Simulation summary

At the B1WC level, Sr2Ba2O3 [Cmm2, #35] (remark: doubtful: it includes the strain energy of another functional's geometry) shows a mixing energy relative to Ba4O3 and Sr4O3 in the P-43m structure of 3.444 meV per atom.